First-principles data

- monoclinic Ga8Te4SeS3 (Pm), substitutional phosphorus impurity at the tellurium site (site 4 of 4), 1 in 8: rVV10 calculated HOMO-LUMO energy gap ΔEHL 0.000 eV
- 24R-carborundum (R3m), substitutional tungsten impurity at the silicon site (site 4 of 8), 12.5% W: hybrid DFT (HSE06) (remark: doubtful: the moment doesn't fit the electron count, so bands are partly filled on this k-mesh) calculated HOMO-LUMO energy gap ΔEHL 0.000 eV, total magnetic moment per cell 1 μ_B, highest spin magnetic moment among all atomic sites 0.510 μ_B